1. the aqueous cleavage of the Ge-Si bond of Ge(SiH3)(OH)2-SiH3 (a cluster model of SiGe) by F⁻, 6 further explicit waters, etchant at 1 mol/L, direct path with no adduct: ωB97M-V/C-PCM//B3LYP-D4 (remark: this method missed its lab check) complexation free energy at 25 °C (reactant complex minus separated reactants) 4.3 kJ/mol, G_rel of the first TS (Ge-F forming, Ge-Si breaking) at 25 °C, referenced to the free reactants 117.0 kJ/mol, intermediate free energy referenced to the free reactants (bond broken, entering group bonded to the centre, 25 °C) 104.2 kJ/mol, ΔG of TS2 vs. separated reactants (H transfer, 25 °C) 106.0 kJ/mol, product-complex free energy at 25 °C, referenced to the free reactants 11.4 kJ/mol
2. the aqueous cleavage of the V-O bond of VO(OH)2-OVO(OH)2 (a cluster model of V2O5) by H2O2 (keeping its O-O bond), 3 further explicit waters, etchant at 1 mol/L, a path on which the metal first binds the new group: LC-ωPBE-D3(BJ)/SMD//B3LYP-D4 (remark: this method missed its lab check; includes the metal's uptake of water; the metal may hold too few waters; forms with a further bridge, which can be much lower, were left out) complexation free energy at 25 °C (reactant complex minus separated reactants) 30.3 kJ/mol, G_rel of the 1st TS (forming V–O bond, 25 °C, zero at separated reactants) 46.4 kJ/mol, ΔG(INT1) at 25 °C relative to separated reactants (scissile bond intact, incoming non-water ligand coordinated to the metal) 38.6 kJ/mol, G_rel of intermediate 2 after coordination of a new non-water ligand to the metal and before bond cleavage (25 °C, reference: separated reactants) 26.2 kJ/mol, ΔG(TS3) vs. separated reactants (V–O formation, H transfer, 25 °C) 45.0 kJ/mol, ΔG(separated reactants → Int3, 25 °C) with the bond unbroken and a new metal-bound group other than H₂O -2.7 kJ/mol
3. aqueous cleavage of the Si-N bond of Si(SiH3)(NH2)2-NHSiH3 (a cluster model of silicon-rich nitride) by HF, 3 additional explicit water molecules, 1 M etchant, associative mechanism: LC-ωPBE-D3(BJ)/SMD//B3LYP-D4 (remark: this method missed its lab check) complexation free energy at 25 °C (reactant complex minus separated reactants) 2.4 kJ/mol, ΔG(INT1, adduct) at 25 °C relative to separated reactants -46.2 kJ/mol, Gibbs free energy of the second intermediate (adduct) relative to the separated reactants at 25 °C -2.3 kJ/mol, free energy of the Si–O bond-forming transition state TS3 relative to the isolated reactants at 25 °C 26.1 kJ/mol, Gibbs free energy change for forming the third intermediate (adduct) from the isolated reactants at 25 °C -45.6 kJ/mol, relative Gibbs energy of intermediate 4 (adduct, 25 °C, separated reactants taken as zero) -16.6 kJ/mol
4. aqueous cleavage of the Si-O bond of Si(OH)2-O in the ring Si(OH)2O(Si(OH)2O)2 (a cluster model of strained SiO2) by water (helped by H3PO4), 3 additional explicit water molecules, 1 M etchant, associative mechanism: PBE0-D3(BJ)/SMD//B3LYP-D4 (remark: this method missed its lab check) complexation free energy at 25 °C (reactant complex minus separated reactants) 0.9 kJ/mol, G_rel of the 1st TS (forming Si–O bond, 25 °C, zero at separated reactants) 34.7 kJ/mol, ΔG(INT) vs. separated reactants (adduct, 25 °C) 32.9 kJ/mol, Gibbs energy change from the separated reactants to transition state 2 (Si–O bond scission accompanied by 3 hydrogen transfers) at 25 °C 64.3 kJ/mol, product-complex free energy at 25 °C, referenced to the free reactants 15.5 kJ/mol
5. aqueous cleavage of the Ge-Ge bond of Ge(GeH3)(OH)2-GeH3 (a cluster model of germanium) by HF with H3O⁺, 3 additional explicit water molecules, 1 M preassociated etchant, associative pathway: LC-ωPBE-D3(BJ)/SMD//B3LYP-D4 (remark: this method missed its lab check) complexation free energy at 25 °C (reactant complex minus separated reactants) 2.9 kJ/mol, Gibbs activation energy ΔG‡ of TS1 measured from the separate reactants (2 H transfers with formation of the Ge-F bond, 25 °C) 33.8 kJ/mol, ΔG(INT1, adduct) at 25 °C relative to separated reactants 11.8 kJ/mol, free energy of the second transition state (Ge–Ge bond breaking, 2 hydrogen transfers) with respect to the isolated reactants at 25 °C 163.6 kJ/mol, ΔG(IM2) relative to isolated reactants (bond cleaved, new group on central atom, T = 25 °C) 159.7 kJ/mol, product-complex free energy at 25 °C, referenced to the free reactants -6.8 kJ/mol
6. aqueous cleavage of the Sn-O bond of Sn(OH)3-OZn(OH)(H2O)2 (a cluster model of an oxide of In, Ga, Zn or Sn, such as IGZO or ITO) by H2O2 (keeping its O-O bond), 1 M etchant, 3 more waters treated explicitly, bond from the metal to the incoming group forms first: ωB97M-V/C-PCM//B3LYP-D4 (remark: this method missed its lab check; includes the metal's uptake of water; the metal may hold too few waters; forms with a further bridge, which can be much lower, were left out) complexation free energy at 25 °C (reactant complex minus separated reactants) -96.7 kJ/mol, Gibbs free energy of the first transition state (Sn-O bond formation and H transfer) relative to the separated reactants at 25 °C -72.5 kJ/mol, ΔG(INT1) at 25 °C relative to separated reactants (scissile bond intact, incoming non-water ligand coordinated to the metal) -114.6 kJ/mol, Gibbs energy ΔG at 25 °C of transition state 2 (2 hydrogen transfers) referenced to infinitely separated reactants -44.8 kJ/mol, G_rel of intermediate 2 after coordination of a new non-water ligand to the metal and before bond cleavage (25 °C, reference: separated reactants) -57.2 kJ/mol, Gibbs free energy change from the isolated reactants to transition state 3 (tin–oxygen bond scission) at 25 °C -57.1 kJ/mol
7. the aqueous cleavage of the B-O bond of BF2-OSi(OH)3 (a cluster model of borosilicate glass) by HF with H3O⁺, 3 further explicit waters, etchant at 1 mol/L, its parts already together, associative path: r²SCAN-D4/SMD//B3LYP-D4 (remark: this method missed its lab check) complexation free energy at 25 °C (reactant complex minus separated reactants) 19.0 kJ/mol, Gibbs free energy of the first transition state (B-F bond formation and H transfer) relative to the separated reactants at 25 °C 21.3 kJ/mol, ΔG(INT1, adduct) at 25 °C relative to separated reactants -26.4 kJ/mol, ΔG of TS2 vs. separated reactants (H transfer, 25 °C) -23.0 kJ/mol, Gibbs free energy of the second intermediate (adduct) relative to the separated reactants at 25 °C -20.8 kJ/mol, product-complex free energy at 25 °C, referenced to the free reactants -23.2 kJ/mol
8. breaking of the Sc-N bond in a cluster model of ScN, Sc(OH)2(H2O)-NHSc(OH)2(H2O), on reaction with H3PO4 in the aqueous phase, 1 M etchant, 3 more waters treated explicitly, bond from the metal to the incoming group forms first: PBE0-D3(BJ)/SMD//B3LYP-D4 (remark: this method missed its lab check; includes the metal's uptake of water; the metal may hold too few waters; forms with a further bridge, which can be much lower, were left out) complexation free energy at 25 °C (reactant complex minus separated reactants) -99.1 kJ/mol, G_rel of the 1st TS (forming Sc–O bond, 25 °C, zero at separated reactants) -90.5 kJ/mol, ΔG(INT1) at 25 °C relative to separated reactants (scissile bond intact, incoming non-water ligand coordinated to the metal) -124.5 kJ/mol, G(TS2) − ΣG(isolated reactants) for the Sc–O bond-forming step at 25 °C -99.5 kJ/mol, G_rel of intermediate 2 after coordination of a new non-water ligand to the metal and before bond cleavage (25 °C, reference: separated reactants) -132.5 kJ/mol, product-complex free energy at 25 °C, referenced to the free reactants -182.2 kJ/mol
9. the aqueous cleavage of the Ge-H bond of GeH(GeH3)2-H (a cluster model of germanium) by water, 6 further explicit waters, in pure water, direct path with no adduct: PBE0-D3(BJ)/SMD//B3LYP-D4 (remark: this method missed its lab check) complexation free energy at 25 °C (reactant complex minus separated reactants) 17.2 kJ/mol, relative Gibbs free energy of the TS for Ge–O formation, Ge–H cleavage and H transfer at 25 °C (separated reactants = 0) 185.4 kJ/mol, product-complex free energy at 25 °C, referenced to the free reactants 24.4 kJ/mol
10. the aqueous cleavage of the Si-Si bond of Si(SiH3)2(OH)-SiH3 (a cluster model of silicon) by HF2⁻ with NH4⁺, 3 further explicit waters, etchant at 1 mol/L, its parts already together, associative path: LC-ωPBE-D3(BJ)/SMD//B3LYP-D4 (remark: this method missed its lab check) complexation free energy at 25 °C (reactant complex minus separated reactants) 24.2 kJ/mol, G_rel of the 1st TS (forming Si–F bond, 25 °C, zero at separated reactants) 67.5 kJ/mol, ΔG(INT) vs. separated reactants (adduct, 25 °C) 35.0 kJ/mol, G(TS2) − G(separated reactants) for Si–Si cleavage with H transfer at 25 °C 105.4 kJ/mol, product-complex free energy at 25 °C, referenced to the free reactants -62.0 kJ/mol
11. the aqueous cleavage of the Si-O bond of SiF2-O in the ring SiF2O(SiH2O) (a cluster model of strained SiO2) by OH⁻, 3 further explicit waters, etchant at 1 mol/L, associative path: r²SCAN-D4/SMD//B3LYP-D4 (remark: this method missed its lab check) complexation free energy at 25 °C (reactant complex minus separated reactants) 33.0 kJ/mol, ΔG(INT) vs. separated reactants (adduct, 25 °C) -119.9 kJ/mol, G_rel(TS2) at 25 °C (Si–O bond rupture, isolated reactants = 0) -116.4 kJ/mol, product-complex free energy at 25 °C, referenced to the free reactants -178.0 kJ/mol
12. H2PO4⁻-assisted hydrolysis of the Si–N bond in Si(NH2)2(OH)-NHSiH3 (a silicon nitride cluster model) in aqueous solution, 3 additional explicit water molecules, 1 M etchant, associative mechanism: ωB97M-V/C-PCM//B3LYP-D4 (remark: this method missed its lab check) complexation free energy at 25 °C (reactant complex minus separated reactants) 13.2 kJ/mol, G_rel of the 1st TS (forming Si–O bond, 25 °C, zero at separated reactants) 44.5 kJ/mol, ΔG(INT1, adduct) at 25 °C relative to separated reactants -23.7 kJ/mol, Gibbs energy ΔG at 25 °C of transition state 2 (2 hydrogen transfers) referenced to infinitely separated reactants 14.5 kJ/mol, Gibbs free energy of the second intermediate (adduct) relative to the separated reactants at 25 °C -20.8 kJ/mol, free energy of the Si–O bond-forming transition state TS3 relative to the isolated reactants at 25 °C 24.7 kJ/mol
13. aqueous hydrolysis of the germanium model compound GeH(GeH3)F-GeH3 at the Ge-Ge bond, associative route in pure H₂O, 3 explicit waters in addition to the reactants: ωB97M-V/SMD//B3LYP-D4 (remark: this method missed its lab check) complexation free energy at 25 °C (reactant complex minus separated reactants) 21.4 kJ/mol, ΔG(INT1, adduct) at 25 °C relative to separated reactants 15.9 kJ/mol, G(TS2) − G(separated reactants) for Ge–Ge cleavage with H transfer at 25 °C 142.4 kJ/mol, ΔG(IM2) relative to isolated reactants (bond cleaved, new group on central atom, T = 25 °C) 137.7 kJ/mol, product-complex free energy at 25 °C, referenced to the free reactants 12.7 kJ/mol
14. rupture of the In–O linkage in [In(OH)3-OSi(OH)3]⁻, a cluster model of indium silicate, on reaction with HF2⁻ under aqueous conditions, 1 M etchant, 3 more waters treated explicitly, bond from the metal to the incoming group forms first: PBE0-D3(BJ)/SMD//B3LYP-D4 (remark: this method missed its lab check; continuum solvation is poor at so high a charge; includes the metal's uptake of water; the metal may hold too few waters; forms with a further bridge, which can be much lower, were left out) complexation free energy at 25 °C (reactant complex minus separated reactants) -5.9 kJ/mol, G_rel of the 1st TS (forming In–F bond, 25 °C, zero at separated reactants) 9.2 kJ/mol, ΔG(INT1) at 25 °C relative to separated reactants (scissile bond intact, incoming non-water ligand coordinated to the metal) -13.1 kJ/mol, G(TS2) − ΣG(isolated reactants) for the In–F bond-forming step at 25 °C -4.1 kJ/mol, G_rel of intermediate 2 after coordination of a new non-water ligand to the metal and before bond cleavage (25 °C, reference: separated reactants) -14.1 kJ/mol, TS3 Gibbs energy vs. free reactants (2 H transfers, 25 °C) 0.7 kJ/mol
15. breaking of the In-Sb bond in a cluster model of InSb, InCl2(H2O)-SbH2, on reaction with HBr in the aqueous phase, pathway with the new ligand coordinating to the metal first, 3 additional explicit waters, preformed etchant complex at 1 mol/L: LC-ωPBE-D3(BJ)/SMD//B3LYP-D4 (remark: this method missed its lab check; includes the metal's uptake of water; the metal may hold too few waters) complexation free energy at 25 °C (reactant complex minus separated reactants) 18.2 kJ/mol, G_rel of the 1st TS (forming In–Br bond, 25 °C, zero at separated reactants) 28.7 kJ/mol, ΔG(INT1) at 25 °C relative to separated reactants (scissile bond intact, incoming non-water ligand coordinated to the metal) -15.3 kJ/mol, ΔG of TS2 vs. separated reactants (H transfer, 25 °C) 50.6 kJ/mol, G_rel of intermediate 2 after coordination of a new non-water ligand to the metal and before bond cleavage (25 °C, reference: separated reactants) 3.1 kJ/mol, Gibbs free energy change from the isolated reactants to transition state 3 (indium–antimony bond scission) at 25 °C 13.1 kJ/mol
16. hydrolysis of the Ge–O bond in the GeO2 cluster model GeCl2(OH)-OGeH3 by H2O in aqueous solution, associative route in pure H₂O, 3 explicit waters in addition to the reactants: r²SCAN-D4/SMD//B3LYP-D4 (remark: this method missed its lab check) complexation free energy at 25 °C (reactant complex minus separated reactants) 11.1 kJ/mol, G_rel of the 1st TS (forming Ge–O bond, 25 °C, zero at separated reactants) 27.7 kJ/mol, ΔG(INT1, adduct) at 25 °C relative to separated reactants 8.2 kJ/mol, ΔG of TS2 vs. separated reactants (H transfer, 25 °C) 12.6 kJ/mol, Gibbs free energy of the second intermediate (adduct) relative to the separated reactants at 25 °C 14.2 kJ/mol, Gibbs free energy change for forming the third intermediate (adduct) from the isolated reactants at 25 °C 12.4 kJ/mol
17. H2SO4-aided aqueous reaction of water with the SiO2 model cluster Si(OSiH3)2(OH)-OSiH3 that breaks the Si–O bond, 3 additional explicit water molecules, 1 M preassociated etchant, associative pathway: ωB97M-V/SMD//B3LYP-D4 (remark: this method missed its lab check) complexation free energy at 25 °C (reactant complex minus separated reactants) 31.0 kJ/mol, G_rel of the 1st TS (forming Si–O bond, 25 °C, zero at separated reactants) 71.2 kJ/mol, ΔG(INT1, adduct) at 25 °C relative to separated reactants 69.2 kJ/mol, Gibbs free energy of the second intermediate (adduct) relative to the separated reactants at 25 °C 66.1 kJ/mol, ΔG(TS3, Si–O cleavage + H transfer) vs. separated reactants at 25 °C 73.6 kJ/mol, product-complex free energy at 25 °C, referenced to the free reactants 43.5 kJ/mol
18. cleavage of the Y–O bond by aqueous OH⁻ in the YCl2(H2O)-OY(OH)2(H2O) cluster model of Y2O3, hydrolysis reaction, 3 additional explicit waters, etchant concentration 1 mol/L: r²SCAN-D4/SMD//B3LYP-D4 (remark: this method missed its lab check; includes the metal's uptake of water; the metal may hold too few waters; forms with a further bridge, which can be much lower, were left out) complexation free energy at 25 °C (reactant complex minus separated reactants) -91.1 kJ/mol, product-complex free energy at 25 °C, referenced to the free reactants -43.3 kJ/mol
19. silicon nitride wet-etch step in which two HF molecules cleave the Si-N bond of the model cluster Si(OH)3-NH2 in water, 3 additional explicit water molecules, 1 M preassociated etchant, associative pathway: ωB97M-V/SMD//B3LYP-D4 (remark: this method missed its lab check) complexation free energy at 25 °C (reactant complex minus separated reactants) -8.5 kJ/mol, Gibbs free energy of the first transition state (Si-F bond formation and H transfer) relative to the separated reactants at 25 °C -3.8 kJ/mol, ΔG(INT) vs. separated reactants (adduct, 25 °C) -45.0 kJ/mol, G_rel(TS2) at 25 °C (Si–N bond rupture, isolated reactants = 0) -28.8 kJ/mol, product-complex free energy at 25 °C, referenced to the free reactants -74.8 kJ/mol
20. aqueous-phase Si-H cleavage reaction between HCl and the Si(SiH3)3-H cluster representing silicon, microsolvated by 3 additional H2O, c(preassociated etchant) = 1 mol/L, direct path without an adduct: PBE0-D3(BJ)/SMD//B3LYP-D4 (remark: this method missed its lab check) complexation free energy at 25 °C (reactant complex minus separated reactants) 31.3 kJ/mol, relative Gibbs free energy of the TS for Si–Cl formation, Si–H cleavage and H transfer at 25 °C (separated reactants = 0) 97.3 kJ/mol, product-complex free energy at 25 °C, referenced to the free reactants 6.5 kJ/mol
21. aqueous Si-O bond rupture in the Si(NH2)2(OH)-OSiH3 cluster model of Si oxynitride with HF and H3O⁺ as co-reactants, 3 additional explicit water molecules, 1 M preassociated etchant, associative pathway: PBE0-D3(BJ)/SMD//B3LYP-D4 (remark: this method missed its lab check) complexation free energy at 25 °C (reactant complex minus separated reactants) -29.0 kJ/mol, Gibbs activation energy ΔG‡ of TS1 measured from the separate reactants (2 H transfers with formation of the Si-F bond, 25 °C) -9.0 kJ/mol, ΔG(INT1, adduct) at 25 °C relative to separated reactants -64.6 kJ/mol, Gibbs energy ΔG at 25 °C of transition state 2 (2 hydrogen transfers) referenced to infinitely separated reactants -60.6 kJ/mol, Gibbs free energy of the second intermediate (adduct) relative to the separated reactants at 25 °C -103.6 kJ/mol, free energy of the Si–O bond-forming transition state TS3 relative to the isolated reactants at 25 °C -74.4 kJ/mol
22. hydrolysis of the Y–O bond in the Y2O3 cluster model Y(OH)F(H2O)-OY(OH)2(H2O) by H2O in aqueous solution, model with 3 extra explicit waters, bond hydrolysis in pure water: LC-ωPBE-D3(BJ)/SMD//B3LYP-D4 (remark: this method missed its lab check; includes the metal's uptake of water; the metal may hold too few waters; forms with a further bridge, which can be much lower, were left out) complexation free energy at 25 °C (reactant complex minus separated reactants) -69.1 kJ/mol, ΔG‡ (Y–O cleavage, 25 °C, vs. separated reactants) -27.0 kJ/mol, product-complex free energy at 25 °C, referenced to the free reactants -43.9 kJ/mol
23. tin silicate model compound Si(OH)3-OSn(OH)3 undergoing Si–O rupture through acidic hydrolysis with H3O⁺ in aqueous medium, 3 additional explicit water molecules, 1 M etchant, associative mechanism: r²SCAN-D4/SMD//B3LYP-D4 (remark: this method missed its lab check; includes the metal's uptake of water; the metal may hold too few waters; forms with a further bridge, which can be much lower, were left out) complexation free energy at 25 °C (reactant complex minus separated reactants) -48.3 kJ/mol, G_rel of the 1st TS (forming Si–O bond, 25 °C, zero at separated reactants) 11.4 kJ/mol, ΔG(INT1, adduct) at 25 °C relative to separated reactants 9.5 kJ/mol, ΔG of TS2 vs. separated reactants (H transfer, 25 °C) 7.5 kJ/mol, Gibbs free energy of the second intermediate (adduct) relative to the separated reactants at 25 °C -2.2 kJ/mol, Gibbs free energy change from the isolated reactants to transition state 3 (silicon–oxygen bond scission) at 25 °C 4.7 kJ/mol
24. acid hydrolysis of the Sn–O bond in the SnO2 cluster model Sn(OH)3-OSn(OH)3 by aqueous H3O⁺, hydrolysis reaction, 6 additional explicit waters, etchant concentration 1 mol/L: ωB97M-V/C-PCM//B3LYP-D4 (remark: this method missed its lab check; includes the metal's uptake of water; the metal may hold too few waters; forms with a further bridge, which can be much lower, were left out) complexation free energy at 25 °C (reactant complex minus separated reactants) -90.7 kJ/mol, ΔG‡ (Sn–O cleavage, 25 °C, vs. separated reactants) -41.1 kJ/mol, product-complex free energy at 25 °C, referenced to the free reactants -41.0 kJ/mol